Calculated properties

r2SCAN on r2SCAN+rVV10 geometries predicts that a freestanding (110)-oriented monoclinic Hf0.5Zr0.5O2 (P21/c) thin film with a thickness of 8 cation layers (alternate-plane Hf/Zr ordering, ε_biaxial = -1.5%, bare surfaces) (remark: not checked against measurements) has a specific surface energy (mean of both faces, relative to the equally strained crystal) of 1.6 J/m², a ΔE vs. unstrained bulk m-phase (P21/c) of 500.9 meV per cation, an energy of the corresponding bulk at the same strain with respect to unstrained monoclinic (P21/c) bulk of 24.9 meV per cation and an unsigned vacuum potential jump ΔV_vac between opposite faces of 0.05 eV.
PBEsol on r2SCAN+rVV10 geometries predicts that a freestanding (001)-oriented monoclinic ZrO2 (P21/c) thin film with a thickness of 6 cation layers (1 × (2 N replacing 3 O) per surface in a 27 Å² cell) (remark: not checked against measurements) has a specific surface energy (mean of both faces, relative to the crystal and free NH3 and H2O at 0 K) of 4.5 J/m², a ΔE vs. bulk m-phase (P21/c) and free NH3 and H2O at 0 K of 1243.5 meV per cation, a substitution energy relative to the bare film per 3 O replaced with 2 N, with NH3 as reactant and H2O as product (negative if favourable) of 4.869 eV and an unsigned vacuum potential jump ΔV_vac between opposite faces of 0.00 eV.